Calculated properties

crystal & case & method & remark & shortest bond length of La in the energetically favored domain [Å] & Bader charge of La in its preferred domain [e] \\
\hline
La in place of Hf paired with a vacancy of O at the 180° domain wall on (010) in polar orthorhombic (Pca21) HfO2 & with the tetragonal pattern kept and the polar layers in register, charge +1, defect at (0, 0, 0) and (-0.25, -0.25, -0.25) of the non-polar parent's cell, 3-fold O site, one defect per 53 Å² of wall & r2SCAN+rVV10 & the defect changes its form as the wall passes & 2.19 & 2.11 \\